DFT results

Calculations on an ordered monolayer of the amine C6H7N (R-NH2 → RNH2*, R = phenyl) on bare Ir(111) surface (packing density 3.93 molecules/nm², 2 per supercell) with rev-vdW-DF2 (remark: this kind of calculation missed its lab check; such tilts were far too large) yield a mean tilt of the tails from the surface normal of 46 degrees.
With rev-vdW-DF2, we obtain for an ordered monolayer of the phosphonic acid C6H7O3P (R-PO(OH)2 → RPO3H* + H*, R = phenyl, H* on a surface anion) on bare β-Ga2O3(010) (2.91 molecules per nm², 2 per cell) (remark: this kind of calculation missed its lab check; such tilts were far too large; protons moved, so the layer isn't quite the equation's product; includes a rearrangement of the surface) a mean tilt of the tails from the surface normal of 26.5 degrees.
With rev-vdW-DF2, we obtain for an ordered monolayer of the alcohol C8H18O (R-OH → RO* + H*, R = octyl, H* on a surface anion) on clean RuO2(110) (packing density 5.1 molecules/nm², 2 per supercell) (remark: this kind of calculation missed its lab check; r2SCAN+rVV10's magnetism here may be an artefact; such tilts were far too large; protons moved, so the layer isn't quite the equation's product; without spin, though the layer may be magnetic) a mean tilt of the tails from the surface normal of 21.5 degrees.
Calculations on an ordered monolayer of the alkyne C20H38 (R-C≡CH → RCC* + ½ H2, R = octadecyl) on bare Ta(110) surface (packing density 3.72 molecules/nm², 2 per supercell) with rev-vdW-DF2 (remark: this kind of calculation missed its lab check; such tilts were far too large) yield a mean tilt of the tails from the surface normal of 47.5 degrees.
With rev-vdW-DF2, we obtain for an ordered monolayer of the sulfonic acid C6H6O3S (R-SO3H → RSO3* + H*, R = phenyl, H* on a surface anion) on clean GaN(10-10) (packing density 2.43 molecules/nm², 2 per supercell) (remark: this kind of calculation missed its lab check; such tilts were far too large) a mean tilt of the tails from the surface normal of 61.5 degrees.
Calculations on an ordered monolayer of the alcohol C8H18O (R-OH → RO* + ½ H2, R = octyl) on clean TiN(100) (packing density 3.2 molecules/nm², 2 per supercell) with rev-vdW-DF2 (remark: this kind of calculation missed its lab check; such tilts were far too large) yield a mean tilt of the tails from the surface normal of 55 degrees.
With rev-vdW-DF2, we obtain for an ordered monolayer of the sulfonic acid C6H6O3S (R-SO3H → RSO3* + ½ H2, R = phenyl) on bare Mo(110) surface (packing density 4.09 molecules/nm², 2 per supercell) (remark: this kind of calculation missed its lab check; such tilts were far too large) a mean tilt of the tails from the surface normal of 5.5 degrees.
Calculations on an ordered monolayer of the amine C8H19N (R-NH2 → RNH2*, R = octyl) on bare NiAl(110) (3.46 molecules per nm², 2 per cell) with rev-vdW-DF2 (remark: this kind of calculation missed its lab check; such tilts were far too large) yield a mean tilt of the tails from the surface normal of 55 degrees.
Calculations on an ordered monolayer of the phosphonic acid C4H11O3P (R-PO(OH)2 → RPO3H* + H*, R = butyl, H* on a surface anion) on bare tetragonal SrTiO3(001), SrO-ended (packing density 2.2 molecules/nm², 2 per supercell) with rev-vdW-DF2 (remark: this kind of calculation missed its lab check; such tilts were far too large; protons moved, so the layer isn't quite the equation's product; includes a rearrangement of the surface) yield a mean tilt of the tails from the surface normal of 94.5 degrees.
With rev-vdW-DF2, we obtain for an ordered monolayer of the phosphonic acid C12H11O3P (R-PO(OH)2 → RPO3H* + H*, R = biphenyl-4-yl, H* on a surface anion) on adsorbate-free monoclinic ZrO2(-111) surface (packing density 4.51 molecules/nm², 2 per supercell) (remark: this kind of calculation missed its lab check; such tilts were far too large; a proton has passed between the heads, so the equation gives their average form) a mean tilt of the tails from the surface normal of 23.5 degrees.
With rev-vdW-DF2, we obtain for an ordered monolayer of the sulfonic acid C18H38O3S (R-SO3H → RSO3* + H*, R = octadecyl, H* on a surface anion) on clean MgO(100) (packing density 3.25 molecules/nm², 2 per supercell) (remark: this kind of calculation missed its lab check; such tilts were far too large) a mean tilt of the tails from the surface normal of 55 degrees.
With rev-vdW-DF2, we obtain for an ordered monolayer of the alkyne C8H6 (Si-H* + R-C≡CH → Si-CH=CHR*, R = phenyl) on (110) face of Si with one Si–H bond per top-layer atom (packing density 3.19 molecules/nm², 2 per supercell) (remark: this kind of calculation missed its lab check; such tilts were far too large) a mean tilt of the tails from the surface normal of 37 degrees.
With rev-vdW-DF2, we obtain for an ordered monolayer of the carboxylic acid C13H26O2 (R-COOH → RCOO* + H*, R = dodecyl, H* on a surface anion) on uncoated hexagonal La2O3 (0001) (packing density 3.74 molecules/nm², 2 per supercell) (remark: this kind of calculation missed its lab check; such tilts were far too large; includes a rearrangement of the surface) a mean tilt of the tails from the surface normal of 52 degrees.
Calculations on an ordered monolayer of the carboxylic acid C7H6O2 (R-COOH → RCOO* + ½ H2, R = phenyl) on bare WC(0001), ending in W (packing density 4.55 molecules/nm², 2 per supercell) with rev-vdW-DF2 (remark: this kind of calculation missed its lab check; such tilts were far too large) yield a mean tilt of the tails from the surface normal of 10 degrees.
With rev-vdW-DF2, we obtain for an ordered monolayer of the thiol C6H6S (R-SH → RS* + ½ H2, R = phenyl) on bare Nb(110) surface (packing density 5.21 molecules/nm², 2 per supercell) (remark: this kind of calculation missed its lab check; such tilts were far too large) a mean tilt of the tails from the surface normal of 12.5 degrees.
Calculations on an ordered monolayer of the amine C4H11N (R-NH2 → RNH2*, R = butyl) on bare Al(111) (4.15 molecules per nm², 2 per cell) with rev-vdW-DF2 (remark: this kind of calculation missed its lab check; such tilts were far too large) yield a mean tilt of the tails from the surface normal of 10.5 degrees.
Calculations on an ordered monolayer of the thiol C11H25NS (R-SH → RS* + ½ H2, R = 11-aminoundecyl) on bare Co(0001) surface (packing density 5.44 molecules/nm², 2 per supercell) with rev-vdW-DF2 (remark: this kind of calculation missed its lab check; such tilts were far too large) yield a mean tilt of the tails from the surface normal of 21.5 degrees.
With rev-vdW-DF2, we obtain for an ordered monolayer of the thiol C7H8S (R-SH → RS* + H*, R = benzyl, H* on a surface anion) on uncoated rutile-phase TiO2(110) (packing density 5.23 molecules/nm², 2 per supercell) (remark: this kind of calculation missed its lab check; sensitive to the slab's thickness; such tilts were far too large; not every molecule is bonded to the surface; protons moved, so the layer isn't quite the equation's product) a mean tilt of the tails from the surface normal of 12 degrees.
Calculations on an ordered monolayer of the sulfonic acid C18H38O3S (R-SO3H → RSO3* + ½ H2, R = octadecyl) on bare Rh(111) surface (packing density 4.6 molecules/nm², 2 per supercell) with rev-vdW-DF2 (remark: this kind of calculation missed its lab check; such tilts were far too large) yield a mean tilt of the tails from the surface normal of 39.5 degrees.
With rev-vdW-DF2, we obtain for an ordered monolayer of the amine C6H7N (R-NH2 → RNH2*, R = phenyl) on bare wurtzite ZnO(10-10) (3.98 molecules per nm², 2 per cell) (remark: this kind of calculation missed its lab check; such tilts were far too large) a mean tilt of the tails from the surface normal of 36 degrees.
With rev-vdW-DF2, we obtain for an ordered monolayer of the phosphonic acid C12H24F3O3P (R-PO(OH)2 → RPO3H* + ½ H2, R = 12,12,12-trifluorododecyl) on bare Cu(100) surface (packing density 4.51 molecules/nm², 2 per supercell) (remark: this kind of calculation missed its lab check; such tilts were far too large) a mean tilt of the tails from the surface normal of 36.5 degrees.